DFT results

[LAK on r2SCAN geometries] amorphous In-Ga-Zn oxide (In:Ga:Zn = 3:2:1), Ga atom (bonded to 4 O; 2.88 Å from the defect) at an O vacancy holding two H (charge +2; as one H on metal and a hydroxyl; the missing O was bonded to 2 In and 1 Zn; nearest metals In at 1.9 Å, Zn at 2.3 Å, In at 2.6 Å, Ga at 2.9 Å and Ga at 3.3 Å) (remark: such values missed their lab check; a learned potential made the glass): ⁷¹Ga C_Q = -14.3 MHz
[r2SCAN with semicore states] a-In–Ga–Zn–O with cation ratio In:Ga:Zn = 1:3:6, Ga atom (bonded to 4 O at 1.83 to 1.91 Å), defect-free, quenched sample 1 (remark: such values missed their lab check; a learned potential made the glass): ⁷¹Ga C_Q = 23.3 MHz
[LAK on r2SCAN geometries] InGaZnO4 (amorphous, low density, 4.75 g/cm³), Ga atom (neighbours O at 1.95, 1.99 and 2.02 Å; H at 1.56 and 1.85 Å; nearest metal Ga at 2.94 Å; 1.56 Å from the defect) at an O vacancy holding two H (charge 0; as two H on metals; the missing O was bonded to 1 Ga and 2 Zn; nearest metals Ga at 1.8 Å, Zn at 2.0 Å, Zn at 2.8 Å, In at 2.9 Å and Ga at 3.7 Å) (remark: such values missed their lab check; a learned potential made the glass): ⁷¹Ga C_Q = -37.5 MHz, ηQ = 0.85
[LAK on r2SCAN geometries] a-In–Ga–Zn–O with cation ratio In:Ga:Zn = 2:2:1, Ga atom (bonded to 4 O at 1.83 to 1.86 Å) (the 2nd highest in coupling of 3 such), defect-free, quenched sample 8 (remark: such values missed their lab check; a learned potential made the glass): ⁷¹Ga C_Q = 6.3 MHz
[HSE06 on r2SCAN geometries] amorphous In-Ga-Zn oxide (In:Ga:Zn = 1:1:2), Ga atom (bonded to 4 O at 1.83 to 1.86 Å), defect-free, quenched sample 6 (remark: such values missed their lab check; a learned potential made the glass): ⁷¹Ga C_Q = -14.6 MHz
[DFT-r2SCAN] amorphous Ga2O3, Ga atom (bonded to 4 O; 3.47 Å from the defect) at an O vacancy (charge 0; the missing O was bonded to 3 Ga; nearest metals Ga at 1.1 Å, Ga at 1.7 Å, Ga at 2.6 Å, Ga at 3.1 Å and Ga at 3.5 Å) (remark: such values missed their lab check; a learned potential made the glass): ⁷¹Ga C_Q = 23.3 MHz, ηQ = 0.78
[HSE06 on r2SCAN geometries] a-Ga-Zn-O (cation ratio Ga:Zn = 2:1), Ga atom (bonded to 4 O; 3.78 Å from the defect) at an O vacancy holding one H (charge +1; as H on metal; the missing O was bonded to 2 Ga and 2 Zn; nearest metals Ga at 1.8 Å, Zn at 2.1 Å, Ga at 2.4 Å, Zn at 2.6 Å and Ga at 3.4 Å) (remark: such values missed their lab check; a learned potential made the glass): ⁷¹Ga C_Q = 29.4 MHz
[DFT-r2SCAN] a-In–Ga–Zn–O with cation ratio In:Ga:Zn = 1:3:2, Ga atom (bonded to 4 O at 1.83 to 1.91 Å), defect-free, quenched sample 7 (remark: such values missed their lab check; a learned potential made the glass): ⁷¹Ga C_Q = -13.7 MHz, ηQ = 0.88
[HSE06 on r2SCAN geometries] a-In-Ga-O (cation ratio In:Ga = 1:2), Ga atom (bonded to 4 O; to 5 O without the defect; 2.03 Å from the defect) at an O vacancy (charge +2; the missing O was bonded to 1 In and 2 Ga; nearest metals In at 1.9 Å, Ga at 2.0 Å, Ga at 2.1 Å, In at 3.3 Å and In at 3.4 Å) (remark: such values missed their lab check; a learned potential made the glass; includes a lasting rearrangement of the glass; the sign means little, as η is near 1): ⁷¹Ga C_Q = -13.5 MHz
[r2SCAN with semicore states] a-Ga-Zn-O (cation ratio Ga:Zn = 1:1), Ga atom (bonded to 4 O at 1.83 to 1.85 Å), defect-free, quenched sample 1 (remark: such values missed their lab check; a learned potential made the glass): ⁷¹Ga C_Q = -17.8 MHz
[r2SCAN with semicore states] amorphous In-Ga-Zn oxide (In:Ga:Zn = 2:1:1), Ga atom (bonded to 4 O at 1.87 to 1.93 Å), defect-free, quenched sample 3 (remark: such values missed their lab check; a learned potential made the glass): ⁷¹Ga C_Q = 28.9 MHz
[r2SCAN with semicore states] a-In–Ga–Zn–O with cation ratio In:Ga:Zn = 1:4:1, Ga atom (bonded to 4 O at 1.80 to 1.94 Å), defect-free, quenched sample 1 (remark: such values missed their lab check; a learned potential made the glass): ⁷¹Ga C_Q = 19.9 MHz
[DFT-r2SCAN] a-In–Ga–Zn–O with cation ratio In:Ga:Zn = 4:1:1, Ga atom (bonded to 4 O; 3.08 Å from the defect) at interstitial H (charge -1; as a hydroxyl; nearest metals Zn at 2.5 Å, In at 2.8 Å, In at 2.8 Å, Ga at 3.0 Å and Ga at 3.1 Å) (remark: such values missed their lab check; a learned potential made the glass; it may ionize in a larger cell; metals trap two of the electrons, and in HSE06 such forms are almost never as stable as charge +1): ⁷¹Ga C_Q = -14.6 MHz, ηQ = 0.52
[HSE06 on r2SCAN geometries] a-In–Ga–Zn–O with cation ratio In:Ga:Zn = 3:1:1, Ga atom (bonded to 5 O; 3.49 Å from the defect) at an O vacancy holding one H (charge -1; as H on metal; the missing O was bonded to 2 In and 1 Zn; nearest metals In at 1.6 Å, In at 2.1 Å, In at 2.2 Å, Zn at 2.6 Å and Zn at 3.1 Å) (remark: such values missed their lab check; a learned potential made the glass; it may ionize in a larger cell; metals trap two of the electrons, and in HSE06 such forms are almost never as stable as charge +1; the sign means little, as η is near 1): ⁷¹Ga C_Q = 23.2 MHz
[HSE06 on r2SCAN geometries] a-In–Ga–Zn–O with cation ratio In:Ga:Zn = 4:2:3, Ga atom (bonded to 4 O; 2.19 Å from the defect) at interstitial H (charge -1; as a hydroxyl; nearest metals Ga at 2.2 Å, Zn at 2.2 Å, Ga at 2.5 Å, Zn at 2.6 Å and In at 3.1 Å) (remark: such values missed their lab check; a learned potential made the glass; metals trap two of the electrons, and in HSE06 such forms are almost never as stable as charge +1; includes a lasting rearrangement of the glass): ⁷¹Ga C_Q = 13.0 MHz
[r2SCAN with semicore states] a-In-Ga-O (cation ratio In:Ga = 1:1), Ga atom (bonded to 4 O at 1.82 to 1.87 Å) (the 2nd highest in coupling of 3 such), defect-free, quenched sample 4 (remark: such values missed their lab check; a learned potential made the glass): ⁷¹Ga C_Q = 17.5 MHz
[LAK on r2SCAN geometries] a-In-Ga-O (cation ratio In:Ga = 2:1), Ga atom (bonded to 4 O; 3.44 Å from the defect) at an O vacancy (charge +2; the missing O was bonded to 3 In and 1 Ga; nearest metals In at 2.1 Å, Ga at 2.1 Å, In at 2.4 Å, In at 2.7 Å and Ga at 3.1 Å) (remark: such values missed their lab check; a learned potential made the glass): ⁷¹Ga C_Q = 28.1 MHz
[LAK on r2SCAN geometries] a-In–Ga–Zn–O with cation ratio In:Ga:Zn = 1:1:4, Ga atom (bonded to 4 O at 1.82 to 1.86 Å), defect-free, quenched sample 1 (remark: such values missed their lab check; a learned potential made the glass): ⁷¹Ga C_Q = -12.0 MHz
[LAK on r2SCAN geometries] amorphous In-Ga-Zn oxide (In:Ga:Zn = 1:2:1), Ga atom (bonded to 5 O; 2.95 Å from the defect) at interstitial H (charge -1; as a hydroxyl; nearest metals Ga at 2.4 Å, In at 2.5 Å, Ga at 2.8 Å, Ga at 2.9 Å and In at 3.0 Å) (remark: such values missed their lab check; a learned potential made the glass; it may ionize in a larger cell; metals trap two of the electrons, and in HSE06 such forms are almost never as stable as charge +1; includes a lasting rearrangement of the glass): ⁷¹Ga C_Q = -15.7 MHz
[LAK on r2SCAN geometries] a-In–Ga–Zn–O with cation ratio In:Ga:Zn = 2:1:3, Ga atom (bonded to 4 O; to 5 O without the defect; 2.43 Å from the defect) at an O vacancy (charge 0; the missing O was bonded to 1 In, 2 Ga and 1 Zn; nearest metals Ga at 1.5 Å, In at 1.9 Å, Zn at 2.0 Å, Ga at 2.4 Å and In at 3.2 Å) (remark: such values missed their lab check; a learned potential made the glass): ⁷¹Ga C_Q = -26.0 MHz